We ran GAM on S incorporated on the O sublattice (S(O)) (site 1 of 4) in BaH2Cu3V2O10 in C2/m (1 in 20) (remark: not the ground state; doubtful: the moment doesn't fit the electron count, so bands are partly filled on this k-mesh) and found that its net spin magnetic moment per cell is 1 μ_B and its highest spin moment of any atom is 0.325 μ_B.
We ran DFT-r2SCAN on the CaAg2In (1 1 0) surface in Fm-3m (4.9 Å film) and found that its density of states within about 0.2 eV of the Fermi energy is 0.487 states/eV per atom.